First-principles data

wz-AlN:Be,Sn with 12.5% Be and 12.5% Sn as percentages of all cation sites, stress-free, one quasi-random Al36Be6Sn6N48 cell, uniform polarization reversal through the layered hexagonal structure / PBEsol (remark: the same calculation in r2SCAN+rVV10 missed its lab check; real films switch at far lower fields) / intrinsic coercive field from the maximum slope of the switching path, forward: 24.9 MV/cm / theoretical intrinsic coercivity from the steepest slope of the polarization-reversal path, backward: 24.9 MV/cm
luzonite Ga$_3$AlAs$_4$, $\mathrm{N_{i}}$ defect, an ordered alloy / r2SCAN with HSE06 band edges (remark: a lower state may be missing) / acceptor ionization energy (0/-1): 0.78 eV / (0/-1) defect level below the bottom of the conduction band: 0.89 eV
the product complex of the gas-phase protolysis Sn(N(CH3)2)4 + CH3OH → Sn(N(CH3)2)3(CH3O) + HN(CH3)2, singlet / ωB97X-D3(BJ) / Sn-N bond length (bond that breaks during the reaction): 2.48 Å / Mayer bond index of the Sn-N bond that the reaction cleaves: 0.32 / H-O bond length (bond that breaks during the reaction): 2.26 Å / Mayer bond index of the H-O bond that the reaction cleaves: 0.00 / Sn–O distance (bond formed in the reaction): 1.99 Å / Mayer bond order for the tin–oxygen bond established in the course of the reaction: 0.77
lone W adatom on the Co-alloyed Cu(100) surface, with Co in 25% of top-layer sites / r2SCAN+rVV10 (remark: not checked against measurements; the adatom is metastable, as it's lower once it enters or rearranges the surface; probably depends on the cell's size; functionals disagree on its spin; the added element's arrangement is assumed) / surface exchange barrier: 0.601 eV
protolytic elimination of HBr from Ta(OH)Br$_4$ + H$_2$O to form Ta(OH)$_2$Br$_3$ in the gas phase / r2SCAN-D4//ωB97X-D3(BJ) (remark: the same calculation in ωB97M-V missed its lab check on transition metals' reaction enthalpies) / ΔH$_r$(T = 298 K): -12.7 kJ/mol
bare Pt(111), surface Pt atom (bonded to 9 Pt, and to Cl and Mo of the adsorbate; 0.1 Å above the adsorbate-free surface's top heavy atom) beside intact adsorbed MoO2Cl2, coverage 0.94 per nm² / RPBE ΔSCF on r2SCAN+rVV10 geometries (remark: its lab check passed, but had no case like this; partly dissociated, with a bond stretched by over 18%) / BE(Pt 4f7/2) relative to the Fermi edge with single-line experimental calibration: 70.92 eV / Pt 4f7/2 chemical shift referenced to the substrate's own Pt 4f7/2 line: -0.14 eV
zinc-blende ZnSe in F-43m, interstitial Se, in its lowest form at each charge / HSE06 (remark: not checked against measurements) / ΔE$_f$ (q = 0) at a hydrostatic volume change ΔV/V$_0$ = -1.5%: 173 meV / ΔE$_f$ (q = 0) at a hydrostatic volume change ΔV/V$_0$ = +1.5%: -168 meV / formation energy relative to the unstrained crystal at -2% biaxial strain in the (001) plane, most stable orientation, defect charge 0: 79 meV / formation energy relative to the unstrained crystal at +2% biaxial strain in the (001) plane, most stable orientation, defect charge 0: -302 meV / ΔE$_{form}$ (-1% strain, uniaxial stress ∥ [110], q = 0, most stable orientation): 21 meV / ΔE$_{form}$ (+1% strain, uniaxial stress ∥ [110], q = 0, most stable orientation): -77 meV
Si2N2O, recoiling Si atom, sinoite structure, axes c < b < a, bonded to 3 N and 1 O, 200-atom cell at 0 K, kicked about 3° off [-100], 15° from pointing at a bonded neighbour, on a line that passes 0.2 Å from the Si atom 3.1 Å ahead, one trajectory after a recoil of 27.1 eV / HSE06 on r2SCAN geometries (remark: not checked against measurements) / stored energy E$_{stored}$ of the displacement damage after structural relaxation: 8.66 eV
hydroxylated monoclinic HfO2(-111), with 2.3 terminal OH and 2.3 bridging OH per nm², Cl atom (in Cl4W; bonded to W, and to Hf of the surface; Cl-W 2.44 Å, Cl-surface Hf 2.73 Å; one of 2 alike) of the adsorbed product of the step O-H* + WCl5 → O-WCl4* + HCl, coverage 0.76 per nm² / r2SCAN ΔSCF on r2SCAN+rVV10 geometries (remark: not checked against measurements; the product may have lower forms) / E$_B$(Cl 2p3/2) − E$_B$(Cl 2p3/2, Cl bonded to H in HCl gas): -3.43 eV / ΔBE_initial(Cl 2p3/2) vs. Cl bonded to H in HCl(g): -0.54 eV / final-state contribution to the Cl 2p3/2 core-level shift relative to Cl bonded to H in gas-phase HCl: -2.89 eV
gas-phase formation of MoClF$_4$ and BCl$_2$F from MoF$_5$ and BCl$_3$ via ligand exchange / transition-state theory with Eckart tunneling on ωB97M-V//ωB97X-D3(BJ) (remark: not checked against measurements; overstated, as the saddle lies below the reactants) / log₁₀[k$_∞$(100 °C)/(cm³ molec⁻¹ s⁻¹)]: -13.0 / log₁₀[k$_∞$(200 °C)/(cm³ molec⁻¹ s⁻¹)]: -13.4 / log₁₀[k$_∞$(300 °C)/(cm³ molec⁻¹ s⁻¹)]: -13.7 / log₁₀[k$_∞$(400 °C)/(cm³ molec⁻¹ s⁻¹)]: -13.8
bare Cu$_2$O (111) substrate, O atom (bonded to H and C, and to Cu of the surface; donating an H bond to O) of intact adsorbed EtOH, coverage 0.81 per nm² / PBEsol ΔSCF on r2SCAN+rVV10 geometries (remark: its lab check passed, but had no case like this; another termination may be more stable; the surface is metastable, as it has a lower form; includes a rearrangement of the slab) / E$_B$(O 1s) (adsorbate-free surface E$_{vac}$ = 0, calibrated to one experimental line): 538.74 eV / O 1s chemical shift referenced to the substrate's own O 1s line: 2.73 eV
HCOOH(ads) on Rh(111) with an initial acetylacetonate coverage of 1.9 per nm², 1.57 nm² cell, acac: acetylacetonate / rev-vdW-DF2 / nearest surface Rh distance from adsorbate O: 2.23 Å / largest O-C bond length inside the adsorbate: 1.30 Å / d_C–H of the adsorbed species: 1.11 Å / d_O–H of the adsorbed species: 1.05 Å
magnesium monoxide, $\mathrm{Sc_{Mg}}$-$\mathrm{Sc_{Mg}}$ associate, charge 0, spin 1, about D2h symmetry, nucleus: Mg with 6 O at 2.08 to 2.15 Å, 2.95 Å from the atom with the most spin, mean of 4 alike / DD-PBE0 on HSE06 geometries (remark: the isotropic part lacks core polarization) / ²⁵Mg isotropic hyperfine coupling constant: -0.06 MHz / ²⁵Mg axial hyperfine parameter b (A∥ = a + 2b): -0.24 MHz
monoclinic gallium sesquioxide, $\mathrm{Li_{Ga}}$-$\mathrm{Ti_{Ga}}$ associate, charge +1, spin 1, on the Ga site with 4 O at a mean 1.84 Å and the Ga site with 6 O at a mean 2.00 Å, about C1 symmetry, nucleus: O with 2 Ga at 1.89 to 2.01 Å and 1 Li at 1.95 Å, 3.06 Å from the atom with the most spin / PBEsol on HSE06 geometries / isotropic hyperfine parameter a for ¹⁷O: -17.3 MHz / uniaxial hyperfine constant b of the oxygen-17 nucleus (A∥ = a + 2b): -46.8 MHz / ¹⁷O quadrupole coupling constant: -7.65 MHz / Voronoi spin population of the atom: 0.617 electrons
protolytic elimination of HF from WH(O)F$_3$ + H$_2$ to form WH$_2$(O)F$_2$ in the gas phase / r2SCAN-D4//ωB97X-D3(BJ) (ωB97X-V for some structures) (remark: the same calculation in ωB97M-V missed its lab check on activation energies) / 298 K activation enthalpy for the singlet channel measured from the separated-reactant asymptote: 147.5 kJ/mol
reaction Si(CH3)2(N(C(CH3)(NCH(CH3)2))(CH(CH3)2))* → Si(CH3)(N(C(CH3)(NCH(CH3)2))(CH(CH3)2))* + CH3* on Co(0001) / optB88-vdW//rev-vdW-DF2 (remark: the same calculation in rev-vdW-DF2 missed its lab check) / activation energy from the adsorbed reactant: 0.90 eV
amorphous In-Ga-Zn oxide (In:Ga:Zn = 1:2:1), O atom (of a hydroxyl; neighbours Ga at 1.87 Å (which has 4 O), Zn at 2.02 Å (4 O); H at 0.970 Å; 0.97 Å from the defect) at interstitial H (charge +1; as a hydroxyl; nearest metals Ga at 2.5 Å, Zn at 2.5 Å, Zn at 2.6 Å, In at 2.8 Å and Ga at 3.0 Å) / HSE06 ΔSCF on r2SCAN geometries (remark: a learned potential made the glass; without the cell's charged background, about 0.2 eV higher per unit of positive charge) / E$_B$(O 1s) − ⟨E$_B$(O 1s, defect-free film)⟩: 1.57 eV
diffusion of the pair of substitutional Ru and a vacancy on Al sites along the Σ5 (210)[001] symmetric tilt grain boundary in L12 Al3Sc / RPBE (remark: not checked against measurements) / migration energy along [001]: 1.51 eV
defect complex of an oxygen vacancy and an added hydrogen atom near the a-Al$_2$O$_3$/a-SiO$_2$ heterointerface, 1.2 Å into the amorphous Al2O3 from interface 2 / r2SCAN (remark: one site in one model; a lower structure may be missing; not checked against measurements) / binding energy relative to interstitial H 4.3 Å into amorphous SiO$_2$, bound positive, midgap Fermi level of amorphous Al$_2$O$_3$: 1.08 eV
zirconium(III) nitride in #225, in tension along [221], other stresses relaxed / r2SCAN / transverse strain perpendicular to the loading direction and to [1$\bar{1}$0] at 15% tensile strain: -2.9 % / transverse strain perpendicular to the loading direction and to [1$\bar{1}$0] at 17.5% tensile strain: -3.4 % / transverse strain perpendicular to the loading direction and to [1$\bar{1}$0] at 20% tensile strain: -3.9 % / transverse strain perpendicular to the loading direction and to [1$\bar{1}$0] at 22.5% tensile strain: -4.4 % / transverse strain perpendicular to the loading direction and to [1$\bar{1}$0] at 25% tensile strain: -4.8 % / transverse strain perpendicular to the loading direction and to [1$\bar{1}$0] at 27.5% tensile strain: -5.3 %
hafnium zirconate in #7, $\mathrm{Al_{Hf}}$-$\mathrm{La_{Zr}}$ associate, polar orthorhombic phase, Hf and Zr in alternate (001) planes, charge -2 / r2SCAN / q$_{Bader}$(O) at 3.1 Å from the defect centre (mean of 2 atoms, higher-valued of 2 distinct sets there): -1.34 e / Q_O (Bader, single atom at r = 3.2 Å from the defect centre): -1.32 e / Q_O (Bader, single atom at r = 3.4 Å from the defect centre): -1.43 e / Q_Zr (Bader, single atom at r = 3.6 Å from the defect centre): 2.64 e / Q_O (Bader, single atom at r = 3.6 Å from the defect centre): -1.41 e / Q_O (Bader, single atom at r = 4.0 Å from the defect centre): -1.33 e
TiSi2 in Cmcm, free-standing 4.28 nm thick (010) film, 31 atomic layers, both faces Si-terminated and cut 1.99 Å above the next Ti layer / PBEsol on rescaled r2SCAN geometries (remark: this method missed its lab check on elements' work functions) / work function: 5.18 eV
H-terminated (110) face of diamond, reaction CH3(g) + H* → CH4(g) (abstraction by a radical) at a surface C atom, 1.07 nm² cell / ωB97M-V//r2SCAN+rVV10 with a CCSD(T) cluster correction (remark: not checked against measurements) / adsorption energy prior to reaction, negative for binding: -0.15 eV / overall reaction energy, from separated reactants to separated products: -0.35 eV / E$_{rxn}$ with the gaseous product still adsorbed, relative to the separated reactants: -0.52 eV / desorption energy of the volatile product: 0.18 eV
the reaction SiH2I2* → SiHI2* + H* on Si-terminated PtSi(011) (axes b < a < c) precovered with 3.8 CH3 per nm², 1.58 nm² cell / harmonic transition-state theory on RPBE//rev-vdW-DF2 / log₁₀(k_−1/s⁻¹), reverse step, per site with θ = 1 for each reacting adsorbate, T = 300 °C: 1.0
Ta$_5$N$_6$ in #193 / r2SCAN / length of lattice vector a: 5.192 Å / c-axis length: 10.434 Å [experimental value: a = 5.213, c = 10.426 Å (hexagonal)]
a 2-atom Ru cluster on Si(111), with one H on each top Si atom, lowest form found, including any reaction with the surface / r2SCAN+rVV10 (remark: an atom lies within the surface; the lowest form lies wholly beneath the top layer; it reacts with the surface, and a lower structure may well be missing) / distance to the nearest surface Si atom: 2.38 Å / cluster–support adhesion energy, E$_{adh}$ (gas-phase cluster fixed in the adsorbed geometry as reference, positive for binding): 8.79 eV
germanium, $\mathrm{C_{Ge}}$-$\mathrm{N_{Ge}}$ associate, net spin 1 μB at charge -2 and 0 μB at charge -3 / HISS (remark: it has rearranged away from the named sites; one charge is never the lowest (negative U); such barriers missed their lab check, and real ones can be far lower) / ΔE$_b$ for electron capture, q = -2 (classical, from potential energy curves along the configuration coordinate): 0.01 eV / Marcus activation energy for electron capture by the defect in charge state -2: 0.02 eV / hole capture barrier from Marcus theory (initial charge state -3): 0.89 eV
α-quartz SiO2(10-10) with 7.6 vicinal silanols per nm², ordered monolayer of the aminosilane C8H21NSi (O-H* + R-SiMe2(NMe2) → O-SiMe2R* + HNMe2, R = butyl), 2.55 molecules per nm², 2 per cell / r2SCAN+rVV10 on rev-vdW-DF2 geometries (remark: this kind of calculation missed its lab check; such changes were mostly too negative) / change in work function after coating, taken as the vacuum-level step with band bending neglected: -1.10 eV
wet-etch reaction in which aqueous OH⁻ breaks the Si-Si bond of silicon modeled as a SiH$_2$(SiH$_3$)-SiH$_3$ cluster, 1 further explicit water, etchant at 1 mol/L, associative path / r2SCAN-D4/SMD//B3LYP-D4 (remark: this method missed its lab check; with so few waters the separated reactants lie too high, so the etchant seems too reactive) / Gibbs free energy of the reactant complex relative to the separated reactants at 25 °C: 24.5 kJ/mol / relative Gibbs energy of intermediate 1 (adduct, 25 °C, separated reactants = 0): 6.0 kJ/mol / relative Gibbs energy of TS2 (Si-Si cleavage, 25 °C, separated reactants = 0): 17.7 kJ/mol / second-intermediate free energy referenced to the free reactants (bond broken, entering group bonded to the centre, 25 °C): 7.0 kJ/mol / Gibbs energy ΔG of transition state 3 (hydrogen transfer step) with respect to infinitely separated reactants at 25 °C: -2.0 kJ/mol / free energy of the product complex with respect to the isolated reactants at 25 °C: -74.7 kJ/mol
anatase titanium(IV) oxide, $\mathrm{Ge_{Ti}}$ defect, net spin 1 μB at charge +1 and 0 μB at charge 0 / HSE06 (remark: the host itself traps this carrier about as well) / (+1/0) defect level above the top of the valence band: 0.63 eV / donor ionization energy (+1/0): 3.05 eV
SiBr(a) + H(a) → HBr(a) + Si(a) on W(110) / rev-vdW-DF2 (remark: this method missed its lab check; only an estimate, as no saddle converged) / E$_{act}$ vs. separately adsorbed reactants: 2.24 eV
wurtzite GaN in P63mc, Pt on Ga's site, charge +1, spin 1, about Cs symmetry, nucleus: Pt with 4 N at 1.99 to 2.11 Å, part of the defect and with the most spin / DD-PBE0 on HSE06 geometries (remark: transition-metal guests' couplings missed their lab check; the ground state is unsure; much of the isotropic part may be the PAW potential's error; the orbital term is left out, and may be large) / A$_{iso}$(¹⁹⁵Pt): -908 MHz